DFT results

At the LDA (VWN) level, tantalum titanium niobium germanide (TaTiNb4Ge4) (space group P4/m) (remark: doubtful: it includes the strain energy of another functional's geometry) shows an E_mix (ref. TiNb2Ge2 and TaNb2Ge2, both P4/mbm) of -3.126 meV per atom.